Relaxed structures from a DFT study of In on Si's site at the threading edge (a-type) dislocation in SiC (P63mc)

They can include metastable forms and reference structures, such as a clean host or a free molecule. Learned potentials proposed many of the starting structures, and made any amorphous part.

The defect in the dipole's cell (C240InSi239, charge -1), relaxed in r2SCAN:
480
Lattice="13.9724 -16.1839 0.0157 16.7774 16.1839 -0.0009 0 0 10.0766" pbc="T T T"
Si 19.75 -5.751 0.013
Si 3.008 -3.27 0.006
Si 8.911 -3.329 0.009
Si 11.865 -3.198 0.009
Si 14.916 -3.144 0.009
Si 18.05 -3.06 0.018
Si 9.961 -0.525 0.007
Si 26.481 -0.408 0.015
Si 23.316 -0.294 0.031
Si 4.046 2.107 0.01
Si 7.657 2.094 0.022
Si 16.806 13.045 0.001
Si 4.809 -0.773 0.076
Si 7.118 -0.803 0.112
Si 19.175 -0.251 0.069
C 16.849 2.411 1.841
C 19.707 2.631 1.824
C 14.835 -13.969 1.901
C 10.422 -11.253 1.892
C 13.49 -11.279 1.9
C 16.625 -11.317 1.909
C 9.001 -8.589 1.884
C 12.038 -8.607 1.894
C 15.116 -8.595 1.902
C 18.234 -8.574 1.908
C 21.333 -8.548 1.91
C 7.488 -6.005 1.877
C 10.509 -5.961 1.888
C 13.535 -5.907 1.898
C 16.621 -5.853 1.902
C 22.893 -5.76 1.908
C 19.76 -5.741 1.914
C 5.96 -3.471 1.851
C 8.914 -3.364 1.885
C 3.021 -3.262 1.888
C 11.862 -3.225 1.896
C 14.9 -3.168 1.901
C 18.034 -3.074 1.904
C 24.601 -3.079 1.908
C 21.374 -2.946 1.909
C 7.301 -0.762 1.936
C 4.677 -0.682 1.926
C 1.829 -0.494 1.876
C 10.043 -0.547 1.886
C 12.987 -0.458 1.89
C 16 -0.386 1.886
C 26.499 -0.416 1.906
C 29.574 -0.446 1.901
C 23.367 -0.318 1.925
C 18.984 -0.133 1.903
C 4.101 2.096 1.896
C 7.508 2.055 1.903
C 10.785 2.212 1.891
C 28.5 2.247 1.895
C 13.889 2.299 1.877
C 25.471 2.301 1.887
C 22.596 2.512 1.851
C 5.819 4.809 1.894
C 8.98 4.882 1.9
C 12.105 4.974 1.888
C 15.156 5.043 1.876
C 24.197 5.039 1.877
C 18.144 5.13 1.869
C 21.181 5.151 1.879
C 10.468 7.67 1.892
C 13.56 7.702 1.885
C 16.605 7.729 1.88
C 19.649 7.702 1.879
C 22.726 7.657 1.878
C 21.201 10.221 1.875
C 18.174 10.337 1.883
C 12.05 10.389 1.889
C 15.132 10.383 1.885
C 16.812 13.034 1.887
C 13.754 13.064 1.888
Si 13.197 -14.862 2.529
Si 11.912 -12.164 2.527
Si 15.012 -12.187 2.525
Si 10.498 -9.492 2.526
Si 13.564 -9.497 2.528
Si 16.669 -9.498 2.528
Si 19.789 -9.515 2.527
Si 9.005 -6.855 2.524
Si 5.95 -6.813 2.523
Si 12.034 -6.837 2.526
Si 15.098 -6.789 2.528
Si 18.213 -6.72 2.531
Si 21.322 -6.686 2.534
Si 7.46 -4.291 2.516
Si 4.45 -4.246 2.516
Si 10.431 -4.209 2.523
Si 13.425 -4.116 2.527
Si 16.521 -4.037 2.539
Si 26.128 -4.005 2.535
Si 19.71 -3.864 2.548
Si 22.96 -3.937 2.547
Si 5.981 -1.771 2.511
Si 8.737 -1.619 2.521
Si 3.189 -1.502 2.534
Si 11.589 -1.437 2.522
Si 14.59 -1.372 2.528
Si 17.68 -1.276 2.543
Si 24.865 -1.305 2.547
Si 27.979 -1.347 2.534
Si 5.713 0.976 2.471
Si 9.299 1.175 2.505
Si 2.363 1.254 2.506
Si 12.457 1.317 2.512
Si 15.493 1.389 2.511
Si 23.901 1.45 2.541
Si 26.904 1.355 2.531
Si 18.393 1.573 2.505
Si 4.208 3.911 2.501
Si 7.424 3.891 2.5
Si 10.6 4.015 2.509
Si 13.689 4.086 2.51
Si 25.64 4.072 2.525
Si 16.697 4.161 2.511
Si 22.658 4.248 2.53
Si 19.664 4.321 2.529
Si 8.93 6.718 2.516
Si 12.036 6.775 2.515
Si 15.099 6.811 2.515
Si 24.235 6.772 2.523
Si 18.121 6.855 2.519
Si 21.181 6.86 2.524
Si 19.664 9.422 2.521
Si 10.477 9.491 2.519
Si 13.582 9.486 2.517
Si 16.635 9.478 2.519
Si 18.265 12.083 2.521
Si 15.25 12.151 2.519
Si 17.052 14.806 2.517
Si 21.751 -1.213 2.639
Si 21.099 1.879 2.627
C 5.962 -1.857 4.328
C 18.321 1.651 4.332
C 13.246 -14.867 4.428
C 11.934 -12.174 4.423
C 15.03 -12.191 4.425
C 10.505 -9.503 4.418
C 13.57 -9.508 4.423
C 16.675 -9.502 4.43
C 19.793 -9.529 4.436
C 9.007 -6.867 4.408
C 12.031 -6.852 4.418
C 5.948 -6.818 4.403
C 15.088 -6.808 4.428
C 18.216 -6.732 4.438
C 21.327 -6.698 4.441
C 4.445 -4.272 4.388
C 7.46 -4.32 4.393
C 10.425 -4.237 4.406
C 13.398 -4.135 4.422
C 16.489 -4.078 4.44
C 26.151 -4.011 4.436
C 8.764 -1.697 4.402
C 3.233 -1.522 4.409
C 11.545 -1.465 4.416
C 14.537 -1.392 4.42
C 17.567 -1.357 4.377
C 28.032 -1.356 4.428
C 24.913 -1.308 4.431
C 5.649 1.056 4.415
C 9.268 1.174 4.422
C 2.4 1.259 4.417
C 12.395 1.306 4.416
C 26.955 1.344 4.423
C 15.426 1.369 4.405
C 23.952 1.424 4.418
C 21.118 1.721 4.366
C 4.211 3.92 4.412
C 7.414 3.864 4.415
C 10.583 4.003 4.413
C 13.665 4.073 4.41
C 25.656 4.06 4.419
C 16.669 4.171 4.406
C 22.673 4.234 4.406
C 19.667 4.326 4.403
C 8.924 6.703 4.419
C 12.032 6.764 4.415
C 15.091 6.811 4.409
C 24.24 6.769 4.408
C 18.117 6.856 4.401
C 21.183 6.861 4.4
C 19.662 9.415 4.399
C 10.484 9.476 4.423
C 13.59 9.482 4.415
C 16.641 9.476 4.406
C 15.275 12.145 4.411
C 18.283 12.076 4.401
C 17.104 14.793 4.413
C 22.973 -3.961 4.455
C 19.725 -3.857 4.451
C 21.747 -1.216 4.452
In 19.508 -0.263 4.869
Si 14.867 -13.974 5.048
Si 10.434 -11.263 5.047
Si 13.504 -11.287 5.046
Si 16.632 -11.32 5.041
Si 9.002 -8.597 5.045
Si 12.04 -8.616 5.046
Si 15.115 -8.602 5.046
Si 18.235 -8.581 5.047
Si 21.333 -8.558 5.049
Si 7.484 -6.023 5.043
Si 10.503 -5.977 5.045
Si 13.525 -5.916 5.045
Si 19.757 -5.744 5.05
Si 5.957 -3.516 5.046
Si 8.905 -3.419 5.049
Si 3.047 -3.277 5.035
Si 11.835 -3.24 5.043
Si 14.868 -3.174 5.042
Si 17.976 -3.05 5.047
Si 4.794 -0.696 5.002
Si 12.936 -0.475 5.043
Si 15.998 -0.414 5.022
Si 26.562 -0.423 5.05
Si 23.423 -0.33 5.038
Si 7.507 2.014 5.039
Si 4.103 2.11 5.022
Si 10.766 2.203 5.036
Si 28.535 2.237 5.05
Si 13.865 2.273 5.034
Si 16.836 2.385 5.025
Si 22.586 2.482 5.037
Si 19.684 2.578 5.018
Si 5.82 4.799 5.031
Si 8.974 4.859 5.027
Si 12.1 4.956 5.031
Si 15.146 5.032 5.032
Si 24.199 5.033 5.046
Si 18.138 5.116 5.036
Si 21.178 5.137 5.034
Si 22.722 7.649 5.042
Si 10.472 7.653 5.034
Si 13.562 7.693 5.035
Si 16.607 7.72 5.036
Si 19.647 7.692 5.037
Si 21.198 10.207 5.04
Si 18.184 10.329 5.036
Si 12.063 10.38 5.038
Si 15.146 10.376 5.037
Si 16.845 13.025 5.037
Si 13.788 13.058 5.037
Si 16.608 -5.866 5.05
Si 22.907 -5.779 5.056
Si 24.628 -3.085 5.058
Si 21.408 -2.968 5.074
Si 7.278 -1.02 5.098
Si 9.979 -0.564 5.063
Si 1.908 -0.502 5.057
Si 29.639 -0.453 5.055
Si 25.501 2.287 5.053
C 14.857 -13.97 6.943
C 13.498 -11.276 6.936
C 16.624 -11.314 6.937
C 10.434 -11.249 6.933
C 9.008 -8.574 6.925
C 12.04 -8.599 6.933
C 15.115 -8.595 6.939
C 18.234 -8.586 6.946
C 21.334 -8.558 6.948
C 7.489 -5.993 6.918
C 10.5 -5.945 6.926
C 13.526 -5.901 6.936
C 16.616 -5.862 6.947
C 5.957 -3.495 6.907
C 3.04 -3.275 6.905
C 8.877 -3.348 6.915
C 11.825 -3.219 6.928
C 14.872 -3.169 6.936
C 5.134 -0.783 6.876
C 6.777 -0.807 6.889
C 2.029 -0.509 6.939
C 9.818 -0.549 6.94
C 12.887 -0.468 6.93
C 29.666 -0.451 6.943
C 15.936 -0.419 6.918
C 26.58 -0.422 6.94
C 23.525 -0.34 6.917
C 4.103 2.111 6.926
C 7.59 2.087 6.936
C 10.804 2.226 6.932
C 28.53 2.244 6.939
C 13.885 2.29 6.924
C 25.508 2.299 6.937
C 16.876 2.353 6.918
C 19.741 2.578 6.896
C 22.627 2.555 6.897
C 5.83 4.79 6.932
C 8.998 4.895 6.923
C 12.113 4.982 6.923
C 15.165 5.034 6.92
C 18.156 5.126 6.914
C 24.207 5.063 6.923
C 21.182 5.184 6.901
C 10.471 7.676 6.93
C 13.566 7.706 6.925
C 16.611 7.733 6.919
C 19.646 7.718 6.912
C 22.726 7.678 6.917
C 21.198 10.229 6.913
C 18.18 10.344 6.916
C 12.051 10.396 6.932
C 15.142 10.389 6.924
C 16.843 13.036 6.921
C 13.772 13.067 6.927
C 19.754 -5.755 6.95
C 22.881 -5.749 6.956
C 18.008 -3.085 6.953
C 24.592 -3.067 6.955
C 21.317 -2.897 6.975
C 18.97 -0.352 7.048
Si 4.582 -2.491 7.546
Si 17.356 0.558 7.545
Si 15.336 3.247 7.549
Si 18.249 3.384 7.549
Si 21.185 3.484 7.542
Si 13.347 -13.052 7.569
Si 16.516 -13.114 7.57
Si 11.986 -10.37 7.567
Si 15.078 -10.394 7.567
Si 18.228 -10.437 7.568
Si 8.963 -10.309 7.567
Si 7.491 -7.708 7.564
Si 10.524 -7.7 7.566
Si 13.569 -7.691 7.566
Si 16.662 -7.676 7.568
Si 19.777 -7.618 7.568
Si 5.959 -5.179 7.564
Si 8.968 -5.092 7.568
Si 11.976 -5.002 7.564
Si 15.031 -4.965 7.564
Si 18.136 -4.89 7.564
Si 24.483 -4.869 7.571
Si 21.311 -4.782 7.576
Si 7.347 -2.544 7.569
Si 10.257 -2.329 7.564
Si 13.274 -2.256 7.56
Si 16.35 -2.198 7.56
Si 26.242 -2.195 7.57
Si 19.499 -2.059 7.604
Si 23.056 -2.089 7.574
Si 3.755 0.339 7.566
Si 8.1 0.335 7.585
Si 0.551 0.444 7.561
Si 11.254 0.449 7.566
Si 14.329 0.506 7.552
Si 25.133 0.532 7.569
Si 28.192 0.476 7.571
Si 20.1 0.896 7.599
Si 22.313 0.857 7.551
Si 5.841 2.922 7.569
Si 9.135 3.087 7.557
Si 12.294 3.187 7.554
Si 27.061 3.17 7.57
Si 24.121 3.331 7.56
Si 7.391 5.767 7.553
Si 10.526 5.855 7.553
Si 13.619 5.915 7.553
Si 16.64 5.976 7.555
Si 19.655 5.998 7.557
Si 22.713 5.963 7.563
Si 21.188 8.516 7.559
Si 8.905 8.588 7.556
Si 12.02 8.595 7.555
Si 15.095 8.616 7.555
Si 18.14 8.598 7.556
Si 19.727 11.163 7.556
Si 13.629 11.287 7.555
Si 16.7 11.266 7.555
Si 18.42 13.903 7.555
Si 15.372 13.959 7.555
C 8.954 -10.303 9.448
C 7.495 -7.691 9.444
C 5.963 -5.148 9.435
C 4.524 -2.477 9.429
C 7.404 -2.503 9.435
C 3.563 0.366 9.435
C 8.293 0.374 9.442
C 11.355 0.473 9.449
C 14.405 0.53 9.446
C 17.458 0.615 9.447
C 22.044 0.87 9.446
C 15.366 3.279 9.431
C 24.096 3.336 9.432
C 18.293 3.402 9.415
C 21.204 3.544 9.407
C 13.627 5.932 9.447
C 16.652 5.988 9.439
C 19.661 6.021 9.436
C 22.721 5.985 9.439
C 21.194 8.53 9.441
C 15.092 8.626 9.448
C 18.136 8.608 9.443
C 19.714 11.17 9.446
C 16.683 11.277 9.449
C 18.37 13.914 9.447
C 14.426 -15.728 9.461
C 16.485 -13.106 9.473
C 13.31 -13.043 9.464
C 11.973 -10.362 9.459
C 15.068 -10.388 9.468
C 18.226 -10.441 9.474
C 10.526 -7.692 9.453
C 13.57 -7.682 9.463
C 16.666 -7.673 9.47
C 19.776 -7.613 9.476
C 22.876 -7.591 9.476
C 8.985 -5.075 9.45
C 11.99 -4.987 9.459
C 15.048 -4.954 9.464
C 18.152 -4.887 9.469
C 24.469 -4.861 9.472
C 21.312 -4.788 9.483
C 10.306 -2.306 9.453
C 13.321 -2.241 9.459
C 16.4 -2.187 9.466
C 26.197 -2.188 9.471
C 19.592 -2.083 9.52
C 23.011 -2.087 9.482
C 25.012 0.546 9.47
C 28.111 0.485 9.465
C 20.424 0.916 9.474
C 5.842 2.88 9.466
C 9.163 3.105 9.464
C 12.327 3.208 9.452
C 27.026 3.183 9.456
C 7.39 5.768 9.461
C 10.533 5.869 9.457
C 12.016 8.606 9.454
C 13.61 11.296 9.452
C 15.326 13.968 9.45
Si 14.806 -13.965 10.087
Si 13.478 -11.268 10.086
Si 16.608 -11.308 10.088
Si 10.414 -11.238 10.084
Si 9 -8.567 10.083
Si 12.036 -8.589 10.084
Si 15.112 -8.583 10.085
Si 18.233 -8.579 10.086
Si 21.332 -8.549 10.088
Si 7.489 -5.972 10.082
Si 10.51 -5.936 10.083
Si 13.54 -5.885 10.084
Si 16.629 -5.841 10.084
Si 22.878 -5.744 10.085
Si 5.957 -3.433 10.065
Si 24.56 -3.053 10.086
Si 21.304 -2.92 10.084
Si 1.899 -0.498 10.069
Si 12.984 -0.446 10.081
Si 16.045 -0.381 10.083
Si 29.583 -0.443 10.089
Si 10.863 2.238 10.077
Si 13.949 2.305 10.068
Si 25.449 2.313 10.083
Si 28.478 2.252 10.086
Si 16.935 2.377 10.054
Si 22.564 2.548 10.061
Si 19.815 2.589 10.059
Si 5.83 4.789 10.071
Si 9.014 4.908 10.077
Si 12.135 4.992 10.072
Si 15.187 5.043 10.068
Si 18.18 5.124 10.07
Si 24.186 5.061 10.077
Si 21.184 5.201 10.082
Si 10.476 7.684 10.073
Si 13.569 7.713 10.072
Si 16.615 7.733 10.074
Si 19.65 7.728 10.079
Si 22.729 7.689 10.08
Si 21.202 10.248 10.079
Si 18.17 10.346 10.077
Si 12.04 10.405 10.073
Si 15.13 10.394 10.074
Si 13.737 13.077 10.074

The defect in the dipole's cell (C240InSi239, charge -1), relaxed in r2SCAN:
480
Lattice="13.9724 -16.1839 0.0157 16.7774 16.1839 -0.0009 0 0 10.0766" pbc="T T T"
Si 3.009 -3.27 0.005
Si 8.904 -3.335 0.008
Si 11.852 -3.2 0.008
Si 9.94 -0.526 0.008
Si 12.948 -0.445 0.009
Si 15.998 -0.381 0.016
Si 23.283 -0.292 0.041
Si 4.047 2.112 0.009
Si 7.642 2.098 0.022
Si 10.839 2.241 0.004
Si 22.534 2.511 0.012
Si 9.004 4.913 0.001
Si 19.648 7.726 0.004
Si 4.808 -0.773 0.076
Si 7.112 -0.805 0.111
Si 19.114 -0.24 0.101
C 5.96 -3.472 1.849
C 14.846 -13.963 1.898
C 10.427 -11.254 1.889
C 13.496 -11.274 1.896
C 16.628 -11.308 1.906
C 9.001 -8.592 1.883
C 12.039 -8.607 1.892
C 15.118 -8.586 1.9
C 18.235 -8.56 1.906
C 21.332 -8.541 1.909
C 7.485 -6.011 1.876
C 10.506 -5.964 1.887
C 13.531 -5.905 1.895
C 16.62 -5.84 1.899
C 22.903 -5.764 1.904
C 19.764 -5.721 1.911
C 8.909 -3.369 1.884
C 3.026 -3.263 1.887
C 11.852 -3.226 1.897
C 14.884 -3.165 1.899
C 24.626 -3.092 1.897
C 18.02 -3.047 1.905
C 21.396 -2.942 1.892
C 7.3 -0.765 1.934
C 4.68 -0.679 1.927
C 1.841 -0.491 1.873
C 10.028 -0.547 1.886
C 12.957 -0.456 1.893
C 15.957 -0.39 1.901
C 26.55 -0.414 1.888
C 29.6 -0.443 1.894
C 23.468 -0.326 1.921
C 18.93 -0.125 1.912
C 4.103 2.101 1.895
C 7.497 2.057 1.904
C 10.766 2.212 1.895
C 13.869 2.299 1.887
C 25.487 2.3 1.881
C 28.515 2.251 1.89
C 16.84 2.407 1.872
C 22.605 2.515 1.887
C 19.707 2.61 1.857
C 5.817 4.818 1.893
C 8.972 4.885 1.901
C 12.097 4.972 1.893
C 15.15 5.04 1.886
C 24.201 5.035 1.871
C 18.143 5.123 1.88
C 21.176 5.142 1.879
C 22.725 7.649 1.878
C 10.469 7.666 1.892
C 13.562 7.695 1.888
C 16.606 7.724 1.884
C 19.648 7.697 1.881
C 21.202 10.217 1.875
C 18.178 10.333 1.883
C 12.061 10.378 1.886
C 15.139 10.378 1.884
C 16.822 13.033 1.885
C 13.77 13.06 1.883
Si 13.209 -14.859 2.525
Si 11.918 -12.163 2.524
Si 15.017 -12.181 2.522
Si 10.499 -9.496 2.524
Si 13.566 -9.494 2.525
Si 16.672 -9.489 2.525
Si 19.789 -9.505 2.525
Si 9.002 -6.861 2.523
Si 5.948 -6.822 2.522
Si 12.031 -6.84 2.524
Si 15.097 -6.783 2.525
Si 18.219 -6.705 2.527
Si 21.329 -6.676 2.531
Si 4.451 -4.25 2.515
Si 7.455 -4.297 2.515
Si 10.423 -4.216 2.522
Si 13.412 -4.12 2.524
Si 16.514 -4.028 2.526
Si 26.147 -4.015 2.529
Si 22.979 -3.938 2.545
Si 19.73 -3.833 2.541
Si 5.979 -1.772 2.51
Si 8.727 -1.627 2.52
Si 3.194 -1.502 2.533
Si 11.564 -1.44 2.521
Si 14.546 -1.375 2.517
Si 24.943 -1.316 2.53
Si 28.013 -1.346 2.527
Si 17.658 -1.246 2.511
Si 5.703 0.982 2.471
Si 9.276 1.172 2.505
Si 2.369 1.258 2.504
Si 12.43 1.319 2.515
Si 15.465 1.392 2.513
Si 23.926 1.444 2.543
Si 26.922 1.355 2.523
Si 18.39 1.538 2.493
Si 4.207 3.918 2.5
Si 7.415 3.895 2.5
Si 10.587 4.017 2.511
Si 13.677 4.09 2.516
Si 25.644 4.066 2.522
Si 16.692 4.165 2.515
Si 22.665 4.248 2.534
Si 19.668 4.309 2.536
Si 8.927 6.723 2.516
Si 12.034 6.774 2.518
Si 15.099 6.811 2.519
Si 21.18 6.85 2.524
Si 24.236 6.763 2.522
Si 18.123 6.852 2.523
Si 19.666 9.417 2.522
Si 10.484 9.488 2.517
Si 13.59 9.48 2.517
Si 16.64 9.475 2.52
Si 15.261 12.148 2.516
Si 18.27 12.081 2.52
Si 17.068 14.807 2.514
Si 21.931 -1.257 2.664
Si 21.113 1.841 2.653
C 5.959 -1.861 4.327
C 13.264 -14.864 4.424
C 11.944 -12.169 4.419
C 15.037 -12.185 4.422
C 10.508 -9.503 4.415
C 13.575 -9.499 4.421
C 16.677 -9.492 4.427
C 19.79 -9.521 4.434
C 9.006 -6.87 4.406
C 12.03 -6.851 4.416
C 5.946 -6.828 4.402
C 15.093 -6.79 4.425
C 18.218 -6.713 4.434
C 21.329 -6.693 4.437
C 4.446 -4.277 4.387
C 7.457 -4.327 4.391
C 10.419 -4.241 4.405
C 13.389 -4.135 4.419
C 16.492 -4.039 4.431
C 26.184 -4.038 4.427
C 19.736 -3.825 4.444
C 8.754 -1.704 4.4
C 3.24 -1.524 4.407
C 11.52 -1.468 4.415
C 14.487 -1.403 4.414
C 28.088 -1.363 4.42
C 17.571 -1.301 4.406
C 22.028 -1.301 4.406
C 25.05 -1.343 4.392
C 5.652 1.06 4.416
C 9.25 1.173 4.423
C 2.41 1.261 4.415
C 12.374 1.308 4.421
C 26.981 1.345 4.417
C 15.399 1.382 4.417
C 23.981 1.411 4.42
C 18.299 1.586 4.401
C 21.123 1.697 4.389
C 4.211 3.926 4.41
C 7.407 3.867 4.415
C 10.573 4.004 4.416
C 13.656 4.074 4.417
C 25.663 4.058 4.417
C 16.669 4.165 4.412
C 22.676 4.245 4.391
C 19.651 4.292 4.412
C 8.921 6.705 4.419
C 12.032 6.759 4.417
C 15.095 6.802 4.413
C 18.118 6.847 4.406
C 21.175 6.846 4.401
C 24.243 6.766 4.407
C 19.664 9.409 4.399
C 10.495 9.463 4.421
C 13.604 9.466 4.413
C 16.649 9.468 4.407
C 15.294 12.134 4.407
C 18.292 12.071 4.4
C 17.129 14.79 4.409
C 22.998 -3.988 4.453
Si 14.876 -13.97 5.046
Si 10.437 -11.266 5.045
Si 13.508 -11.283 5.043
Si 16.633 -11.313 5.039
Si 9.002 -8.602 5.045
Si 12.04 -8.617 5.044
Si 15.118 -8.593 5.043
Si 18.236 -8.57 5.045
Si 21.331 -8.551 5.047
Si 7.481 -6.031 5.042
Si 10.5 -5.981 5.044
Si 13.521 -5.917 5.044
Si 16.612 -5.848 5.046
Si 19.767 -5.729 5.044
Si 5.955 -3.52 5.045
Si 8.898 -3.425 5.048
Si 3.051 -3.279 5.034
Si 11.822 -3.243 5.043
Si 14.851 -3.178 5.044
Si 24.672 -3.103 5.046
Si 4.794 -0.698 5.001
Si 12.886 -0.469 5.05
Si 23.577 -0.388 5.012
Si 26.628 -0.431 5.046
Si 7.487 2.014 5.038
Si 4.103 2.114 5.021
Si 10.74 2.207 5.039
Si 28.55 2.239 5.046
Si 13.827 2.287 5.045
Si 22.604 2.485 5.026
Si 5.815 4.806 5.03
Si 8.963 4.863 5.028
Si 12.087 4.959 5.036
Si 15.138 5.032 5.041
Si 24.202 5.027 5.05
Si 18.141 5.115 5.048
Si 21.178 5.121 5.041
Si 22.721 7.636 5.041
Si 10.473 7.651 5.034
Si 13.566 7.686 5.037
Si 16.61 7.717 5.04
Si 19.649 7.687 5.04
Si 21.2 10.201 5.04
Si 18.189 10.325 5.036
Si 12.079 10.365 5.036
Si 15.156 10.37 5.036
Si 16.857 13.024 5.034
Si 13.811 13.052 5.031
Si 22.921 -5.787 5.054
Si 18.002 -3.062 5.053
Si 21.461 -2.937 5.068
Si 7.272 -1.027 5.099
Si 9.956 -0.564 5.064
Si 1.92 -0.502 5.056
Si 29.669 -0.453 5.052
Si 15.851 -0.379 5.054
Si 18.635 -0.047 5.12
Si 25.517 2.28 5.053
Si 16.786 2.417 5.056
Si 19.727 2.553 5.051
C 23.79 -0.522 6.839
C 22.627 2.681 6.835
C 14.868 -13.964 6.94
C 13.506 -11.269 6.933
C 16.627 -11.305 6.935
C 10.441 -11.249 6.931
C 9.012 -8.571 6.924
C 12.042 -8.597 6.931
C 15.118 -8.584 6.937
C 18.234 -8.574 6.943
C 21.331 -8.553 6.946
C 7.487 -5.998 6.916
C 10.499 -5.944 6.925
C 13.523 -5.897 6.934
C 16.617 -5.845 6.943
C 19.755 -5.742 6.945
C 5.955 -3.498 6.907
C 8.871 -3.352 6.914
C 3.044 -3.277 6.904
C 11.815 -3.219 6.927
C 14.859 -3.163 6.934
C 18.005 -3.064 6.947
C 24.642 -3.138 6.942
C 5.135 -0.783 6.875
C 6.771 -0.808 6.888
C 2.047 -0.506 6.938
C 9.796 -0.55 6.94
C 12.848 -0.465 6.934
C 15.862 -0.405 6.933
C 26.658 -0.422 6.938
C 29.704 -0.449 6.94
C 18.849 -0.296 6.904
C 4.106 2.116 6.925
C 7.577 2.089 6.936
C 10.782 2.228 6.935
C 28.547 2.25 6.934
C 13.857 2.297 6.935
C 25.518 2.291 6.935
C 16.839 2.381 6.935
C 19.706 2.612 6.911
C 5.826 4.797 6.931
C 8.988 4.898 6.924
C 12.101 4.982 6.928
C 15.153 5.037 6.928
C 18.139 5.14 6.923
C 24.222 5.073 6.927
C 21.162 5.198 6.907
C 10.47 7.672 6.93
C 13.568 7.696 6.927
C 16.608 7.734 6.922
C 19.64 7.723 6.915
C 22.724 7.674 6.916
C 21.198 10.226 6.913
C 18.182 10.344 6.916
C 12.071 10.368 6.929
C 15.15 10.384 6.923
C 16.854 13.035 6.918
C 13.794 13.059 6.92
C 22.888 -5.759 6.954
C 21.336 -2.893 6.962
In 22.25 0.672 7.437
Si 4.581 -2.491 7.545
Si 21.193 3.49 7.543
Si 15.387 13.963 7.55
Si 16.519 -13.108 7.568
Si 13.354 -13.048 7.565
Si 11.988 -10.371 7.564
Si 15.081 -10.388 7.564
Si 18.226 -10.428 7.566
Si 8.968 -10.309 7.565
Si 7.49 -7.715 7.562
Si 10.524 -7.701 7.564
Si 13.567 -7.69 7.564
Si 16.662 -7.667 7.565
Si 19.777 -7.608 7.566
Si 5.958 -5.183 7.563
Si 8.964 -5.098 7.567
Si 11.969 -5.004 7.563
Si 15.025 -4.963 7.563
Si 18.14 -4.881 7.565
Si 24.507 -4.902 7.565
Si 21.322 -4.777 7.568
Si 7.343 -2.547 7.569
Si 10.245 -2.331 7.564
Si 13.253 -2.254 7.562
Si 16.326 -2.192 7.565
Si 26.266 -2.198 7.558
Si 19.52 -2.052 7.561
Si 23.143 -2.122 7.554
Si 3.759 0.342 7.565
Si 8.084 0.337 7.586
Si 0.569 0.447 7.558
Si 11.219 0.452 7.57
Si 14.264 0.518 7.573
Si 25.183 0.502 7.56
Si 28.23 0.478 7.566
Si 17.232 0.616 7.583
Si 19.963 0.936 7.62
Si 5.834 2.928 7.568
Si 9.116 3.091 7.558
Si 12.265 3.193 7.562
Si 27.064 3.165 7.565
Si 15.3 3.266 7.57
Si 24.117 3.324 7.553
Si 18.229 3.413 7.567
Si 7.384 5.774 7.553
Si 10.515 5.858 7.555
Si 13.608 5.916 7.559
Si 16.629 5.986 7.563
Si 19.649 6.007 7.562
Si 22.713 5.954 7.559
Si 21.188 8.512 7.559
Si 8.905 8.588 7.556
Si 12.026 8.584 7.556
Si 15.094 8.616 7.558
Si 18.138 8.601 7.558
Si 19.729 11.162 7.556
Si 13.638 11.282 7.552
Si 16.705 11.267 7.554
Si 18.427 13.905 7.554
C 8.951 -10.311 9.446
C 7.492 -7.698 9.442
C 5.962 -5.151 9.434
C 8.981 -5.079 9.449
C 4.524 -2.477 9.428
C 7.401 -2.505 9.434
C 3.57 0.371 9.434
C 8.281 0.377 9.441
C 17.4 0.622 9.45
C 15.342 3.281 9.45
C 24.073 3.312 9.434
C 18.267 3.407 9.433
C 21.183 3.527 9.417
C 16.641 5.989 9.447
C 19.653 6.018 9.441
C 22.714 5.974 9.438
C 21.193 8.525 9.441
C 15.09 8.624 9.45
C 18.134 8.607 9.446
C 19.715 11.168 9.445
C 13.616 11.294 9.449
C 16.687 11.277 9.448
C 18.376 13.916 9.445
C 15.335 13.97 9.446
C 14.439 -15.722 9.457
C 16.491 -13.098 9.471
C 13.318 -13.037 9.46
C 11.975 -10.36 9.457
C 15.071 -10.379 9.465
C 18.226 -10.429 9.473
C 10.524 -7.695 9.452
C 13.569 -7.678 9.461
C 16.666 -7.66 9.467
C 19.776 -7.6 9.473
C 22.876 -7.59 9.475
C 11.985 -4.987 9.458
C 15.042 -4.949 9.462
C 18.15 -4.869 9.469
C 24.479 -4.871 9.467
C 21.316 -4.78 9.475
C 10.296 -2.306 9.453
C 13.305 -2.237 9.46
C 16.379 -2.176 9.466
C 26.21 -2.188 9.461
C 23.032 -2.095 9.466
C 19.571 -2.043 9.485
C 11.332 0.476 9.451
C 14.366 0.536 9.459
C 25.016 0.543 9.461
C 28.13 0.491 9.457
C 20.337 0.906 9.485
C 5.839 2.888 9.466
C 9.149 3.108 9.465
C 12.306 3.21 9.458
C 27.028 3.183 9.452
C 7.385 5.776 9.46
C 10.525 5.869 9.459
C 13.618 5.929 9.453
C 12.017 8.599 9.454
C 21.928 0.831 9.656
Si 14.812 -13.96 10.084
Si 13.481 -11.264 10.083
Si 16.61 -11.3 10.086
Si 10.413 -11.243 10.081
Si 8.996 -8.577 10.081
Si 12.034 -8.592 10.082
Si 15.113 -8.577 10.082
Si 18.234 -8.567 10.084
Si 21.332 -8.54 10.087
Si 7.485 -5.98 10.081
Si 10.504 -5.941 10.082
Si 13.534 -5.885 10.082
Si 16.627 -5.831 10.081
Si 19.758 -5.736 10.087
Si 22.886 -5.74 10.082
Si 5.954 -3.436 10.064
Si 14.898 -3.144 10.083
Si 24.576 -3.056 10.079
Si 18.043 -3.039 10.082
Si 21.329 -2.904 10.066
Si 1.906 -0.495 10.067
Si 26.491 -0.403 10.08
Si 29.595 -0.438 10.085
Si 13.919 2.312 10.079
Si 25.444 2.304 10.073
Si 28.483 2.255 10.081
Si 16.911 2.389 10.074
Si 19.789 2.588 10.078
Si 5.826 4.798 10.07
Si 12.122 4.996 10.077
Si 15.175 5.05 10.078
Si 24.18 5.04 10.072
Si 18.172 5.131 10.08
Si 21.179 5.188 10.082
Si 10.474 7.686 10.073
Si 13.567 7.713 10.075
Si 16.613 7.736 10.078
Si 22.726 7.677 10.079
Si 21.201 10.243 10.078
Si 18.171 10.345 10.078
Si 12.046 10.401 10.071
Si 15.133 10.395 10.074
Si 16.811 13.047 10.075
Si 13.745 13.08 10.069
